Calculated properties

crystal	space group	system	method	remark	Seebeck coefficient S at T = 900 K and doping concentration 1e+18 cm⁻³ [uV/K]	Seebeck coefficient S at T = 900 K and doping concentration 1e+19 cm⁻³ [uV/K]	Seebeck coefficient S at T = 900 K and doping concentration 1e+20 cm⁻³ [uV/K]	Seebeck coefficient S at T = 900 K and doping concentration 1e+21 cm⁻³ [uV/K]
PdSb2F12	P-1	holes in the valence band	r2SCAN + spin-orbit coupling	The undoped crystal's own electrons and holes change the coefficient by 10 μV/K or more up to 10¹⁹ per cm³ at 600 K and up to 10²⁰ at 900 K, and the second set's often at heavier doping and lower temperature too. Those values, of which some even have their sign reversed, hang on the gap, and on giving electrons and holes the same relaxation time. r2SCAN usually makes a gap too narrow. HSE06 gives these bands a gap of 2.87 eV; The holes are so heavy that they may hop rather than move in bands, which the calculation assumes	-384	-298	282	190
DyCuGe	P6_3mc	holes in the valence band	r2SCAN + spin-orbit coupling	The undoped crystal's own electrons and holes change the coefficient by 10 μV/K or more up to 10²¹ per cm³ at 300 K, up to 10²¹ at 600 K and up to 10²¹ at 900 K, and the second set's often at heavier doping and lower temperature too. Those values, of which some even have their sign reversed, hang on the overlap, and on giving electrons and holes the same relaxation time. r2SCAN can close a real gap. In the DFT code and without spin-orbit coupling, HSE06 gives these bands no gap	-29	-29	-27	8
CaCuN	P4_2/mmc	n-type carriers	HSE06 + spin-orbit coupling	-	-660	-465	-268	-87
BaAsS2	P2_1/c	n-type carriers	r2SCAN + spin-orbit coupling	-	-664	-466	-270	-97
Y3BiO7	P-1	holes	HSE06 + spin-orbit coupling	-	810	612	413	217
Sr6TeSe3S2	C2/m	holes	r2SCAN + spin-orbit coupling	-	616	418	229	80
Na2HgO2	I4/mmm	holes in the valence band	r2SCAN + spin-orbit coupling	-	869	670	472	275
MgS	R3m	holes in the valence band	r2SCAN + spin-orbit coupling	-	810	612	416	236
Cs2ZrO3	Cmcm	holes	HSE06 + spin-orbit coupling	-	871	673	474	277
ordered Ge0.1875Si0.8125	P1	holes in the valence band	r2SCAN + spin-orbit coupling	The undoped crystal's own electrons and holes change the coefficient by 10 μV/K or more up to 10¹⁹ per cm³ at 900 K, and the second set's often at heavier doping and lower temperature too. Those values hang on the gap, and on giving electrons and holes the same relaxation time. r2SCAN usually makes a gap too narrow. HSE06 gives these bands a gap of 1.07 eV	180	425	252	82
Ag2GaAlS4	I-4	holes in the valence band	r2SCAN + spin-orbit coupling	-	811	613	414	215
HgAs2	P-3m1	n-type carriers	r2SCAN + spin-orbit coupling	The undoped crystal's own electrons and holes change the coefficient by 10 μV/K or more up to 10¹⁸ per cm³ at 300 K, up to 10¹⁹ at 600 K and up to 10²⁰ at 900 K, and the second set's often at heavier doping and lower temperature too. Those values hang on the gap, and on giving electrons and holes the same relaxation time. r2SCAN usually makes a gap too narrow. HSE06 gives these bands a gap of 0.26 eV	-82	-118	-210	-98